Computed values

Within ωB97X-D3(BJ), gaseous Co(NH2)(chd)⁻ (quartet, anion of: amido(1,3-cyclohexadiene)cobalt) (remark: a ground state's spin is unsure) is found to have a Hirshfeld charge on Co of 0.18 e, a Hirshfeld charge on the NH2 ligand of -0.39 e, a Hirshfeld charge on the 1,3-cyclohexadiene ligand of -0.80 e, a Hirshfeld spin population ρ_spin(Co) of 2.52, a Hirshfeld spin population of the amido group of 0.12 and a Hirshfeld spin population on the 1,3-cyclohexadiene ligand of 0.36.
a single gas-phase pair of neutral Fe and Sr atoms (lowest-lying electronic state obtained) was studied in scalar-relativistic r2SCAN, where its HOMO level at 2 Å separation equals -2.62 eV, its HOMO level at 2.2 Å separation equals -2.18 eV and its HOMO level at 2.4 Å separation equals -3.12 eV.
Within RPBE + Boltzmann transport, orthorhombic scandium monogermanide (space group Cmcm) (remark: the same calculation in r2SCAN missed its lab check) is found to have an electrical resistivity due to phonon scattering at 673 K, current along a of 155 μΩ cm, an electron-phonon resistivity at 673 K along [010] of 85.1 μΩ cm, a c-axis phonon-limited resistivity at 673 K of 28.3 μΩ cm and a phonon-limited electrical resistivity at 673 K, averaged over directions of 56.0 μΩ cm.
N on O's site next to a vacancy of O in Si2N2O (space group Cmc21) (charge 0, spin 1/2, about Cs symmetry, nucleus: N with 2 Si at 1.69 Å, part of the defect and with the most spin) was studied in hybrid DFT (HSE06), where its ¹⁴N HFC principal value Aii (lowest in magnitude) equals -9.64 MHz, its intermediate-magnitude principal value of the ¹⁴N hyperfine tensor equals -11.2 MHz, its largest-magnitude principal component of the nitrogen-14 hyperfine interaction equals 103 MHz and its core contribution to A_iso(¹⁴N) equals -37.5 MHz.
3C-SiC:In (F-43m, 1.56% of C sites, [In] = 7.6×10²⁰ cm⁻³) (periodically repeated neutral dopants, lattice constants fixed at the undoped r2SCAN values, no SOC) was studied in LAK on r2SCAN geometries (remark: not checked against measurements), where its band velocity relative to the undoped band's (corrected for the array's band folding, valence band, at the level that one hole per dopant would reach) equals 0.86, its spectral weight kept by the valence band after unfolding, at the nominal EF for one hole per dopant equals 82 %, its share of the band on In (valence band, at the level that one hole per dopant would reach) equals 0.6 % and its share of the band on the replaced atom before doping (valence band, at the level that one hole per dopant would reach) equals 1.1 %.
gaseous dmbd (name: 2,3-dimethyl-1,3-butadiene) was studied in ωB97X-D3(BJ), where its length of the shortest C-H bond equals 1.092 Å, its longest C–H bond distance equals 1.102 Å, its minimum C-C bond length equals 1.342 Å and its length of the longest carbon–carbon bond equals 1.510 Å.
Within LAK on r2SCAN geometries, an O atom (bonded to 4 In; 3.25 Å from the defect) at an O vacancy holding two H (charge 0; as two H on metals; the missing O was bonded to 4 In; nearest metals In at 2.0 Å, In at 2.2 Å, In at 2.3 Å, In at 2.6 Å and In at 3.7 Å) in amorphous In₂O₃ (a-In₂O₃) (remark: such values missed their lab check; a learned potential made the glass; the sign means little, as η is near 1) is found to have an oxygen-17 quadrupolar coupling C_Q of -1.83 MHz.
Within DFT (r2SCAN), an O atom (bonded to 4 In; 3.62 Å from the defect) at an O vacancy (charge 0; the missing O was bonded to 3 In and 1 Zn; nearest metals Zn at 1.8 Å, In at 2.0 Å, In at 2.5 Å, In at 2.7 Å and Zn at 2.8 Å) in a-InZnO (In:Zn = 1:1) (remark: not checked against measurements; a learned potential made the glass; with the core hole its sign may differ) is found to have an initial-state chemical shift of the O 1s binding energy from its mean in the defect-free film of 0.04 eV and an initial-state ΔBE(O 1s) vs. the same atom without the defect of 0.11 eV.